{"compound": "clean monoclinic HfO2(001) slab", "system": "surface Hf atom (bonded to 6 O, and to C of the adsorbate; 1.2 Å below the adsorbate-free surface's top heavy atom) beside intact adsorbed CO, surface concentration Γ = 0.95 nm⁻²", "method": "r2SCAN+rVV10", "remark": "the surface is metastable, as it has a lower form; a bond of the surface opens", "shortest Hf–O bond [Å]": 1.99, "longest Hf–O bond [Å]": 2.28, "d(Hf–C_ads) [Å]": 2.23}